DFT results

According to PBEsol on rescaled r2SCAN geometries, carbon at an interstitial site in Ag (silver) in Fm-3m (under 1 bar each of CH4 and H2, if no compound forms) (remark: the same calculation in r2SCAN missed its lab check on heats of solution) has a base-10 logarithm of the solid solubility of carbon at 100 °C in atoms per matrix atom of -57.8, a base-10 logarithm of the solid solubility of carbon at 400 °C in atoms per matrix atom of -29.6 and a base-10 logarithm of the solid solubility of carbon at 800 °C in atoms per matrix atom of -16.2.
At the PBEsol on rescaled r2SCAN geometries level, carbon at an interstitial site in RuTi intermetallic in Pm-3m (under 1 bar each of CH4 and H2, if no compound forms) (remark: not checked against measurements) shows a base-10 logarithm of the solid solubility of carbon at 100 °C in atoms per matrix atom of -26.7, a base-10 logarithm of the solid solubility of carbon at 400 °C in atoms per matrix atom of -12.4 and a base-10 logarithm of the solid solubility of carbon at 800 °C in atoms per matrix atom of -5.5.
According to PBEsol on rescaled r2SCAN geometries, interstitial C in Re in P63/mmc (under 1 bar each of CH4 and H2, if no compound forms) (remark: the same calculation in r2SCAN missed its lab check on heats of solution; beyond the dilute limit, so only a formal value) has a base-10 logarithm of the solid solubility of carbon at 800 °C in atoms per matrix atom of 0.0.